DFT results

compound, space group, system, functional, result
TiHfN₂, "R-3m, No. 166", P = 8 GPa, LAK, density of electronic states g(E) within roughly 0.2 eV on either side of the Fermi level 0.374 states/eV per atom; ⟨vF⟩ 6.702 10⁵ m/s
Pd₅GaP, "P4/mmm, No. 123", -, SCAN+rVV10, cell volume per atom 14.5 Å3/atom